Task: estimate the MACE-MPA-0 (machine-learned potential) result for a Ru$_{Pt}$ center in RhPtNiGa in F$\bar{4}$3m, cubic (site fraction 1/8).
Answer: substitution energy 0.81 eV

Task: estimate the N12 result for a Se$_{P}$ center (site 5 of 7) in Ga$_{2}$Al$_{5}$P$_{7}$ in R3m, rhombohedral (site fraction 1/21) (remark: doubtful: it includes the strain energy of another functional's geometry).
Answer: substitution energy 0.89 eV

Q: What does r2SCAN give for As substituting for Sb (site 3 of 4) in HgGa4Sb4Te in R3m (1 in 16)?
A: The substitution energy is -0.17 eV.

Q: What does PET-MAD-S 1.6 (machine-learned potential) give for a Si$_{Al}$ center (5-fold site) in BaAl$_{4}$ in I4/mmm, tetragonal (doped at 1 in 20, biaxially strained by -1.5% in the (001) plane)?
A: The substitution energy is -0.16 eV.

Q: What does LDA give for a Pd$_{Cu}$ center in TlCuS in P4/nmm, tetragonal (site fraction 1/8) (remark: doubtful: it includes the strain energy of another functional's geometry)?
A: The substitution energy is 0.05 eV.

Q: What does PET-OMat-S (machine-learned potential) give for a Cd$_{Tl}$ center in RbTlI$_{2}$ in R3m, rhombohedral (site fraction 1/7)?
A: The substitution energy is 1.41 eV.

Q: What does r2SCAN give for a Mo$_{Au}$ center in A15 V$_{3}$Au (site fraction 1/8)?
A: The substitution energy is -0.29 eV.

Task: estimate the HSE06 result for a Sb$_{Ge}$ center in Mg$_{2}$AgGeTe$_{4}$ in I$\bar{4}$2m, tetragonal (site fraction 1/5).
Answer: substitution energy 0.12 eV

Task: estimate the rVV10 result for Br substituting for S (next to 2 Mo and 1 Ta) in Ta2NbMoS8 in Pmm2 (1 in 16).
Answer: substitution energy -0.08 eV

Q: What does r2SCAN+SOC give for a Nb$_{W}$ center in Sc$_{2}$WRh$_{9}$ in P4/mmm, tetragonal (site fraction 1/4)?
A: The substitution energy is -1.10 eV.

Q: What does PET-OMat-S (machine-learned potential) give for Ga substituting for Ge (site 6 of 6) in Ge11C in C2 (1 in 22)?
A: The substitution energy is -0.23 eV.

Q: What does r2SCAN give for a Zn$_{Mn}$ center in CsMnF$_{4}$ in P4/n, tetragonal (site fraction 1/4)?
A: The substitution energy is 1.93 eV.

Task: estimate the rev-vdW-DF2 result for W substituting for Ti in TiS in P-6m2 (1 in 18) (remark: doubtful: it includes the strain energy of another functional's geometry).
Answer: substitution energy 2.87 eV

Q: What does r2SCAN give for a Ge$_{Ga}$ center in AuZn$_{4}$Ga in P4/mmm, tetragonal (site fraction 1/4) (remark: doubtful)?
A: The substitution energy is 0.45 eV.

Q: What does MACE-MPA-0 (machine-learned potential) give for a P$_{Si}$ center (site 1 of 4) in Ge$_{3}$Si in P3m1, trigonal (site fraction 1/12)?
A: The substitution energy is 0.00 eV.

Task: estimate the r2SCAN result for a Cl$_{S}$ center (site 1 of 3) in Cu$_{2}$CdSiS$_{4}$ in Pmn2$_{1}$, orthorhombic (site fraction 1/16).
Answer: substitution energy 1.81 eV